{"formula": "strontium gallium aluminum selenide (SrGaAlSe4)", "sg": "P4/nbm", "case": "(100) face, 7.7 Å thin film", "xc": "HISS", "IP [eV]": 7.10}
{"formula": "KHSe3(100) surface", "sg": "P-1", "case": "18.9 Å thin film", "xc": "HSE06", "IP [eV]": 5.33}
{"formula": "BiInSb2Te6", "case": "2D slab", "xc": "PBEsol", "remark": "doubtful", "IP [eV]": 5.00}
{"formula": "Cs2AsF5(100) surface", "sg": "I4mm", "case": "9.9 Å thin film", "xc": "HSE06", "IP [eV]": 7.01}
{"formula": "AgH3NBr", "sg": "P21/m", "case": "(010) surface, 5.9 Å film", "xc": "vdW-DF2", "IP [eV]": 5.63}
{"formula": "RbIF", "case": "(101) film, about 8 Å thick (on the ordered crystal's own axes), with Cs for the outermost Rb", "xc": "HLE17", "IP [eV]": 5.43}
{"formula": "potassium sodium antimonide (KNa2Sb)", "case": "(110) surface slab, thickness: approx. 8 Å", "xc": "HISS+SOC", "IP [eV]": 3.42}
{"formula": "K2AuCoO4", "sg": "Amm2", "case": "(010) surface, 11.1 Å film", "xc": "HSE06", "IP [eV]": 4.87}
{"formula": "AgZn2BO4", "sg": "I-42m", "case": "(100) surface, 7.1 Å film", "xc": "HSE06", "IP [eV]": 7.36}
{"formula": "HfTeSe4", "sg": "C2/m", "case": "2D slab, 1L nanosheet", "xc": "HSE03+SOC", "IP [eV]": 5.82}
{"formula": "RbCrSe2", "sg": "P-3m1", "case": "(11-20) surface, 5.7 Å film", "xc": "mBEEF", "IP [eV]": 3.77}
{"formula": "strontium magnesium zinc fluoride (SrMgZn2F8)", "sg": "Cmmm", "case": "(010) face, 3.5 Å thin film", "xc": "vdW-DF3-opt1", "IP [eV]": 6.96}
{"formula": "Ga4Se3S", "sg": "Cm", "case": "sheet, 1 layer", "xc": "r²SCAN+D3(BJ)", "remark": "doubtful", "IP [eV]": 6.18}
{"formula": "ordered Hg0.2Zn0.8S0.4Te0.6(010) surface", "sg": "Cm", "case": "8.3 Å thin film", "xc": "LDA", "IP [eV]": 5.50}
{"formula": "rubidium silver iodide (RbAgI2)", "sg": "I-4m2", "case": "(100) face, 6.7 Å thin film", "xc": "PBEsol", "remark": "doubtful: the cell's symmetry or starting geometry may have kept it from a lower structure", "IP [eV]": 4.59}
{"formula": "strontium magnesium selenide (SrMgSe2)", "sg": "R-3m", "case": "(10-10) face, 9.5 Å thin film", "xc": "r2SCAN", "remark": "doubtful: the cells may differ in a second way, such as a distortion that only some of them made, so their differences needn't come from the stated change", "IP [eV]": 4.47}